DFT results

[r²SCAN] Ba2 Cd1 Li2 (space group Immm, orthorhombic): real permittivity ε′ at 633 nm = -7.4, ε″(633 nm) = 11
[r²SCAN] Ir1 Mg1 Pd1 Zn1 (space group Pmmm, orthorhombic): DOS at EF = 0.25 per eV per atom
[r²SCAN] Rb5SiO4(OH) (space group C2/m): computed VBM–CBM gap = 3.36 eV
[r²SCAN] Ba2 Ge1 Sn4 Zn3 (space group P-4m2, tetragonal): resistivity–mean free path product along the worst axis = 246 ×10⁻¹⁶ Ω m²
[r²SCAN] Np1 O6 Tl5 (space group C2/m, monoclinic): m*_DOS (electrons) = 29 mₑ, effective density of states for electrons at T = 300 K = 3.9e+21 cm^-3, energy separation between the two lowest conduction bands = 0.70 eV, hole effective mass = 1.3 mₑ, mdh* = 1.3 mₑ, 300 K effective density of valence-band states NV = 3.8e+19 cm^-3
[r²SCAN] Li2CuHfO4 (space group I-4m2): ΔE to next VB (same spin) = 0.43 eV
[r²SCAN] Ag1 Ga3 Y2 Zn4 (space group P-4m2, tetragonal): spectral extent of optical hyperbolicity = 0.00 eV, mean imaginary part of the interband dielectric function from 800 to 2500 nm = 31
[r²SCAN] Al2 Co3 V1 (space group P4/mmm, tetragonal): logarithmic derivative of the magnetic moment with respect to volume = 1.51, bulk modulus of elasticity = 184 GPa
[r²SCAN] Au1 Ba1 O2 (space group P6_3/mmc, hexagonal): n(Ba 5p) per atom summed over filled states = 5.9, occupied Ba 5p band center relative to the Fermi level = -11.19 eV, n(Au 5d) per atom summed over filled states = 9.1, occupied Au 5d band center relative to the Fermi level = -3.48 eV, n(O 2p) per atom summed over filled states = 5.1, occupied O 2p band center relative to the Fermi level = -2.81 eV
[r²SCAN] In1 Sn1 Sr1 Zn2 (space group I4mm, tetragonal): absolute value of eQV_zz/h at the zinc nucleus = 9.46 MHz, position of the highest-frequency peak in the zinc NQR spectrum = 2.84 MHz, Vzz(In) = 1.52 ×10²¹ V/m², indium electric field gradient (EFG) asymmetry parameter = 0.00, absolute value of eQV_zz/h at the indium nucleus = 28.3 MHz, position of the highest-frequency peak in the indium NQR spectrum = 4.72 MHz
[r²SCAN] Bi1 Ca2 In8 (space group P4/mmm, tetragonal): mean Bader charge on calcium atoms = 1.30 e, mean Bader charge on indium atoms = -0.30 e, mean Bader charge on bismuth atoms = -0.23 e
[r²SCAN+rVV10] Np3 Rb4 S8 Sc1 (space group R-3m, rhombohedral): n(S 3p) per atom summed over filled states = 4.8, centre of gravity of the occupied S 3p states with respect to the top of the valence band = -3.38 eV
[r²SCAN] PdPt3 (space group I4/mmm): logarithmic derivative of the magnetic moment with respect to volume = 4.82, bulk modulus of elasticity = 244 GPa
[r²SCAN] Mg2InSn3 (space group Cmmm): density of states at the Fermi energy including spin-orbit interaction = 0.42 per eV per atom
[r²SCAN] LaScGe2O7 (space group C2): bulk modulus K = 123 GPa
[r²SCAN] Ho6 Zn23 (space group Fm-3m, cubic): reflectivity (450 nm) = 58 %, reflectivity (550 nm) = 59 %, reflectivity (633 nm) = 61 %, reflectivity (650 nm) = 61 %